First-principles data

Q: What does r²SCAN+rVV10 on rescaled rev-vdW-DF2 geometries give for N in-diffusion at Mo(321) (stepped surface) (adsorbed nitrogen at 5.4 atoms per nm² (3 per cell), only the most loosely bound atom leaving the adlayer, from its most favorable surface site to its most favorable site at most 2.15 Å below the surface) (remark: not checked against measurements; a whole plane shifted sideways, so it may depend on the slab's size; the highest saddle may be that of a move along the surface; the saddle leads to a state with another adatom moved)?
A: The overall barrier (without zero-point energy) is 1.95 eV.

Task: estimate the HSE06-D3(BJ)//r²SCAN+rVV10 result for the reaction OH* + aniline → NHPh* + H2O (surface group's replacement) on amorphous InGaZnO$_{4}$ surface with 6.9 OH groups per square nanometer (1.16 nm² supercell) (remark: not checked against measurements; a higher saddle may lie on the way; one patch of a glass that a learned potential made; other bonds change too; the barrier may be largely the molecule's release from another site; the path ends above the lowest product, and the step's own rise may be far lower).
Answer: overall barrier (largest rise from any state to a later one, desorption included) 1.33 eV

Q: What does HSE06-D3(BJ)//r²SCAN+rVV10 give for the reaction N-H* + Zr(OMe)4 → N-Zr(OMe)3* + MeOH (first ligand exchange) on β-Si3N4(0001) with 6.0 NH2 and 6.0 NH per nm² (1.50 nm² cell) (remark: r2SCAN+rVV10 missed its lab check on barriers; the path ends above the lowest product, and the step's own rise may be far lower)?
A: The overall barrier (largest rise from any state to a later one, desorption included) is 1.29 eV.

Q: What does ωB97M-V//r²SCAN+rVV10 give for the ligand transfer F* + ZrCl4 → Cl* + ZrFCl3, which hands Cl to a top Li atom (originally bonded to 5 F) on (100) LiF surface (1.18 nm² surface cell) (remark: r2SCAN+rVV10 missed its lab check on barriers; a more strongly bound state lies off this path; no saddle was found)?
A: The overall barrier (largest rise from any state to a later one, desorption included) is 1.04 eV.

Task: estimate the BEEF-vdW on rescaled rev-vdW-DF2 geometries result for F in-diffusion at Si-terminated tetragonal MoSi$_{2}$(112) (adsorbed fluorine at 4.8 atoms per nm² (4 per cell), only the most loosely bound atom leaving the adlayer, from its most favorable surface site to its most favorable site at most 2.15 Å below the surface) (remark: not checked against measurements; the highest saddle may be that of a move along the surface; the saddle leads to a state with a displaced host atom).
Answer: overall barrier (without zero-point energy) 4.84 eV

Task: estimate the RPBE//r²SCAN+rVV10 result for the reaction O-H* + Ta(NMe2)5 → O-Ta(NMe2)4* + HNMe2 (first ligand exchange) on hydroxylated monoclinic ZrO2(-111), with 4.5 bridging OH per nm² (1.33 nm² cell) (remark: r2SCAN+rVV10 missed its lab check on barriers; the path ends above the lowest product, and the step's own rise may be far lower).
Answer: overall barrier (largest rise from any state to a later one, desorption included) 1.38 eV

Q: What does rev-vdW-DF2//r²SCAN+rVV10 give for the etch step (*Ge)(*GeH)2GeH + F(g) → (*Ge)(*GeH)2Ge• + HF(g) (F• taking H) on Ge(110) with one H bonded to every outermost Ge atom (1.36 nm² surface cell) (remark: r2SCAN+rVV10 missed its lab check on barriers; a lower path may exist; no saddle was found; semilocal DFT tends to lower or remove radicals' barriers)?
A: The overall barrier (largest rise from any state to a later one, desorption included) is 0.19 eV.

Task: estimate the r²SCAN+rVV10 on rescaled rev-vdW-DF2 geometries result for B migration at Rh(110) (toward the bulk) (1.6 B/nm², most stable surface site → most stable subsurface site within the top 2.15 Å) (remark: not checked against measurements).
Answer: overall barrier (without zero-point energy) 0.69 eV

Task: estimate the BEEF-vdW on rescaled rev-vdW-DF2 geometries result for B penetration into CoSi$_{2}$(110) (Co/Si termination) (1.2 B atoms/nm², from the lowest-energy site within 2.15 Å below the surface to the lowest-energy site at a depth of 2.15–4.3 Å) (remark: not checked against measurements; a host atom moved far off its site; a lower route may have been missed; the saddle leads to a state with a displaced host atom).
Answer: overall barrier (without zero-point energy) 1.55 eV

Task: estimate the rev-vdW-DF2//r²SCAN+rVV10 result for the reaction O-H* + Mg(EtCp)2 → O-Mg(EtCp)* + EtCpH (first ligand exchange) on α-cristobalite SiO$_{2}$(101) with a single-silanol surface concentration of 4.9 × 10¹⁴ cm⁻² (1.63 nm² supercell) (remark: r2SCAN+rVV10 missed its lab check on barriers; the path ends above the lowest product, and the step's own rise may be far lower).
Answer: overall barrier (largest rise from any state to a later one, desorption included) 1.05 eV

Q: What does BEEF-vdW on rescaled rev-vdW-DF2 geometries give for inward diffusion of F at the Si/Ti-terminated Ti5Si3(0001) surface (the most weakly bound atom of an adsorbed layer of 4.2 F atoms/nm² (2 per cell), with the others left on the surface, from its most stable site on the surface to that up to 2.15 Å deep) (remark: not checked against measurements; the saddle leads to a state with another adatom moved)?
A: The overall barrier (without zero-point energy) is 1.62 eV.

Task: estimate the rev-vdW-DF2 result for O in-diffusion at Ru(10$\bar{1}$5) (stepped surface) (O coverage 14.8 nm⁻² (15 per cell), least strongly bound atom, lowest-energy subsurface site at depth ≤ 2.15 Å → lowest-energy site at depth 2.15–4.3 Å, others stay on the surface) (remark: not checked against measurements).
Answer: overall barrier (without zero-point energy) 2.47 eV, zero-point correction to the barrier -0.01 eV and rate prefactor (300 °C) 6.7e+12 s⁻¹

Task: estimate the RPBE on rescaled rev-vdW-DF2 geometries result for fluorine in-diffusion at the Ni-terminated δ-Ni$_{2}$Si(100) surface (axes b < a < c, the most weakly bound atom of an adsorbed layer of 5.7 F atoms/nm² (3 per cell), with the others left on the surface, from its most stable site on the surface to that up to 2.15 Å deep) (remark: not checked against measurements; the saddle leads to a state with another adatom moved).
Answer: overall barrier (without zero-point energy) 3.32 eV

Q: What does RPBE//r²SCAN+rVV10 give for the ligand transfer F* + Sn(acac)2 → acac* + SnF(acac), which hands acac to a top Hf atom (originally bonded to 6 F) on non-crystalline HfOF$_{2}$ (1.39 nm² surface cell) (remark: r2SCAN+rVV10 missed its lab check on barriers; a lower path may exist; a more strongly bound state lies off this path; one site of one small amorphous model)?
A: The overall barrier (largest rise from any state to a later one, desorption included) is 0.41 eV.

Task: estimate the rev-vdW-DF2//r²SCAN+rVV10 result for the reaction O-H* + Ti(OiPr)4 → O-Ti(OiPr)3* + iPrOH (first ligand exchange) on amorphous Ta$_{2}$O$_{5}$ with a surface OH concentration of 4.7 per nm² (1.27 nm² surface cell) (remark: r2SCAN+rVV10 missed its lab check on barriers; one patch of a glass that a learned potential made; the path ends above the lowest product, and the step's own rise may be far lower).
Answer: overall barrier (largest rise from any state to a later one, desorption included) 1.05 eV

Task: estimate the BEEF-vdW on rescaled rev-vdW-DF2 geometries result for inward transport of atomic hydrogen at the Al$_{3}$Ti (110) facet terminated by aluminum (1.4 H atoms/nm², from the lowest-energy site within 2.15 Å below the surface to the lowest-energy site at a depth of 2.15–5 Å) (remark: not checked against measurements).
Answer: overall barrier (without zero-point energy) 0.18 eV